DFT results

When Cu (copper) is calculated with r²SCAN, the density of states at the Fermi level is 0.286 states/eV per atom and the average electron speed at the Fermi level is 11.53 10⁵ m/s.
We ran LDA on SbVSe4 in P-6m2 (remark: doubtful) and found that its density of states at the Fermi level is 0.580 states/eV per atom.
When A15 Nb₃Si in Pm3̄n is calculated with PBE (remark: doubtful), the density of states at the Fermi level is 1.365 states/eV per atom.
When CSn₃ in P3m1 is calculated with vdW-DF, the density of states at the Fermi level is 0.557 states/eV per atom.
When Pt in Fm-3m is calculated with LDA (VWN), the density of states at the Fermi level is 1.932 states/eV per atom and the average electron speed at the Fermi level is 4.201 10⁵ m/s.
We ran LDA+SOC on WC (tungsten monocarbide) in P6₃mc and found that its density of states at the Fermi level is 0.382 states/eV per atom.
When rock-salt indium mononitride in Fm3̄m is calculated with PBE, the density of states at the Fermi level is 0.012 states/eV per atom.
When NbAl2 in Fddd is calculated with LDA, the density of states at the Fermi level is 1.110 states/eV per atom.
We ran r²SCAN+rVV10 on NiPtSi₂ in Pmc2₁ and found that its density of states at the Fermi level is 0.228 states/eV per atom.
When ZnSiN₂ (zinc silicon nitride) in P6̄m2 is calculated with PBEsol+D3(BJ), the density of states at the Fermi level is 0.257 states/eV per atom and the average electron speed at the Fermi level is 5.474 10⁵ m/s.
We ran optB88-vdW on Cs2AuSbCl6 in P4/mmm (at 1 GPa) (remark: doubtful) and found that its density of states at the Fermi level is 0.159 states/eV per atom.
When O₄TiW in Cmmm (-1% (010) biaxial strain) is calculated with r²SCAN, the density of states at the Fermi level is 0.588 states/eV per atom.
We ran PBE on Au₂SnTe₄Zn in I4̄2m and found that its density of states at the Fermi level is 0.191 states/eV per atom.
We ran PBEsol on In₂LiMg₂Ni₃ in P4̄m2 (remark: doubtful: the cell isn't fully relaxed) and found that its density of states at the Fermi level is 0.479 states/eV per atom.
We ran PBEsol on Al₂CNTi₄ in P3̄m1 (at p = 7.5 GPa) and found that its density of states at the Fermi level is 0.467 states/eV per atom.
When AlHf₄N₂Sc in P6̄m2 is calculated with PBEsol, the density of states at the Fermi level is 0.584 states/eV per atom.